Q: What does HISS give for interstitial nitrogen near the interface of SiO₂ on Si₃N₄ (1.1 Å into the amorphous SiO2 from interface 2, bonded to 1 N + 1 Si at charge +1, bonded to 3 Si at charge -3) (remark: one site in one model; a metastable level in HSE06; includes a wider rearrangement of the stack; the defect moves or rebonds away from this site; not converged with the cell's size; an unsure charge correction; the same calculation in HSE06 missed its lab check)?
A: The E_t − E_v (-2/-3), a-Si₃N₄ is 2.56 eV.

Q: What does HSE06 give for an N vacancy near the interface of Si₃N₄ on the polar faces of Al₀.₂₅Ga₀.₇₅N (1.4 Å into the Al0.25Ga0.75N from interface 1, the metal face, (0001), of Al0.25Ga0.75N against Si3N4, at a site bonded to 4 Ga) (remark: one site in one model; a metastable level; this method missed its lab check)?
A: The E_t − E_v (+2/+1), a-Si₃N₄ is -0.20 eV and the energy from the +2/+1 transition level up to the amorphous Si₃N₄ CBM is 4.64 eV.

Q: What does TASK give for an N vacancy near the interface of amorphous Al2O3 on amorphous Si3N4 (5.2 Å into the amorphous Si3N4 from interface 2, at a site bonded to 3 Si) (remark: one site in one model; not converged with the cell's size; the same calculation in HSE06 missed its lab check)?
A: The E_t − E_v (-1/-3), a-Si₃N₄ is 2.35 eV.